Compound & Case & Functional & Remark & ΔE$_r$ with respect to the isolated gas molecule and the empty glass host (exothermic if < 0) [eV] \\
\hline
amorphous LaAlO3 & reaction La-O + HCl → La-Cl + H-O of one molecule with one La-O bond, at one 2.67 Å bond picked as typical, with the attacked La bonded to 7 O, and the leaving O to 1 Al and 3 La at angles of 100°, 102° and 103° to the bond & PBE0-D3(BJ) on r2SCAN+rVV10 geometries & the same calculation in r2SCAN+rVV10 missed its lab check on reaction energies; a learned potential made the glass; other bonds change too; the search is unsure in glasses with a metal; the molecule falls apart with no barrier; includes a lasting rearrangement of the glass & 0.43 \\